Computed values

We ran ensemble Monte Carlo (on r²SCAN's valleys corrected by HSE06, with an input set by hand) on CuMg2InS4 (I-42m, tetragonal) (bands: hse06, direction: fastest, kelvin: 600, field: 100, length: 50, screening: 0.0239) (remark: with an input chosen by hand) and found that its average electron velocity over the first 50 nm at 100 kV/cm and 600 K is 1.66 10⁷ cm/s and its MC-simulated electron mobility μn along the applied field at T = 600 K is 340 cm²/Vs.